formula	space group	theory	result
La$_4$Ni$_3$Zn	Pmm2, orthorhombic	r2SCAN meta-GGA	average atomic basin volume of lanthanum from Bader analysis 25.3 Å³; average atomic basin volume of nickel from Bader analysis 22.3 Å³; average atomic basin volume of zinc from Bader analysis 23.5 Å³
Rb$_3$KAg$_2$H$_6$	P$\bar{3}$m1, trigonal	r2SCAN meta-GGA	average atomic basin volume of rubidium from Bader analysis 32.2 Å³; average atomic basin volume of potassium from Bader analysis 22.6 Å³; average atomic basin volume of silver from Bader analysis 35.4 Å³; average atomic basin volume of hydrogen from Bader analysis 14.4 Å³
KNaP$_3$	Fmmm, orthorhombic	r2SCAN meta-GGA	average atomic basin volume of potassium from Bader analysis 21.3 Å³; average atomic basin volume of sodium from Bader analysis 10.4 Å³; average atomic basin volume of phosphorus from Bader analysis 30.4 Å³
HfVRh$_6$	P4/mmm, tetragonal	r2SCAN meta-GGA	average atomic basin volume of hafnium from Bader analysis 11.5 Å³; average atomic basin volume of vanadium from Bader analysis 9.3 Å³; average atomic basin volume of rhodium from Bader analysis 15.5 Å³
SrMgCuSi2	I-4m2	r2SCAN meta-GGA	average atomic basin volume of strontium from Bader analysis 18.3 Å³; average atomic basin volume of magnesium from Bader analysis 6.3 Å³; average atomic basin volume of copper from Bader analysis 18.5 Å³; average atomic basin volume of silicon from Bader analysis 27.6 Å³
PbSe	P6$_3$/mmc, hexagonal	r2SCAN+rVV10	average atomic basin volume of lead from Bader analysis 30.0 Å³; average atomic basin volume of selenium from Bader analysis 38.4 Å³
K$_2$Rh$_2$SnO$_6$	C2/m, monoclinic	r2SCAN meta-GGA	average atomic basin volume of potassium from Bader analysis 18.1 Å³; average atomic basin volume of rhodium from Bader analysis 12.6 Å³; average atomic basin volume of tin from Bader analysis 10.7 Å³; average atomic basin volume of oxygen from Bader analysis 13.3 Å³
Y$_{17}$Al$_{12}$	I$\bar{4}$3m, cubic	r2SCAN meta-GGA	average atomic basin volume of yttrium from Bader analysis 20.4 Å³; average atomic basin volume of aluminum from Bader analysis 29.8 Å³
YAu$_3$	Pmmn, orthorhombic	r2SCAN meta-GGA	average atomic basin volume of yttrium from Bader analysis 13.8 Å³; average atomic basin volume of gold from Bader analysis 21.8 Å³
La$_2$Ag$_5$Zn$_5$	Pmmm, orthorhombic	r2SCAN meta-GGA	average atomic basin volume of lanthanum from Bader analysis 24.0 Å³; average atomic basin volume of silver from Bader analysis 21.3 Å³; average atomic basin volume of zinc from Bader analysis 16.1 Å³
BiInO3	Pna21	r2SCAN meta-GGA	average atomic basin volume of bismuth from Bader analysis 18.5 Å³; average atomic basin volume of indium from Bader analysis 11.8 Å³; average atomic basin volume of oxygen from Bader analysis 13.5 Å³
Ce3Al2I2	C2/m	r2SCAN+rVV10	average atomic basin volume of cerium from Bader analysis 26.2 Å³; average atomic basin volume of aluminum from Bader analysis 27.2 Å³; average atomic basin volume of iodine from Bader analysis 43.6 Å³
Ag4TiS4	I-42m	r2SCAN meta-GGA	average atomic basin volume of silver from Bader analysis 21.4 Å³; average atomic basin volume of titanium from Bader analysis 10.0 Å³; average atomic basin volume of sulfur from Bader analysis 25.0 Å³
RbAg$_2$TaCl$_8$	P$\bar{1}$, triclinic	r2SCAN+rVV10	average atomic basin volume of rubidium from Bader analysis 27.0 Å³; average atomic basin volume of silver from Bader analysis 21.2 Å³; average atomic basin volume of tantalum from Bader analysis 10.8 Å³; average atomic basin volume of chlorine from Bader analysis 28.1 Å³
TiMnNi2Ir2Al2	P-4m2	r2SCAN meta-GGA	average atomic basin volume of titanium from Bader analysis 8.7 Å³; average atomic basin volume of manganese from Bader analysis 10.2 Å³; average atomic basin volume of nickel from Bader analysis 13.6 Å³; average atomic basin volume of iridium from Bader analysis 24.4 Å³; average atomic basin volume of aluminum from Bader analysis 5.5 Å³
RbPaNpO$_6$	Imma, orthorhombic	r2SCAN meta-GGA	average atomic basin volume of rubidium from Bader analysis 33.3 Å³; average atomic basin volume of protactinium from Bader analysis 15.9 Å³; average atomic basin volume of neptunium from Bader analysis 14.1 Å³; average atomic basin volume of oxygen from Bader analysis 17.9 Å³